{"formula": "gas-phase dissociation GeF4(PMe3)⁺ (in loosely held pieces) → GeF3(PMe3) + F⁺", "xc": "ωB97M-V//ωB97X-D3(BJ)", "remark": "not checked against measurements", "ΔE_diss(0 K) [eV]": 14.12}
{"formula": "amorphous In-Ga-Zn-O (In:Ga:Zn = 1:3:6)", "case": "O atom (bonded to 2 Ga and 1 Zn; 3.89 Å from the defect) at interstitial H (charge -1; as H on metal; nearest metals Zn at 1.7 Å, In at 1.8 Å, In at 2.7 Å, Zn at 3.3 Å and In at 3.4 Å)", "xc": "HSE06 on r2SCAN geometries", "remark": "such values missed their lab check; a learned potential made the glass; usually not the lowest form at this charge", "oxygen-17 quadrupolar coupling C_Q [MHz]": 5.40}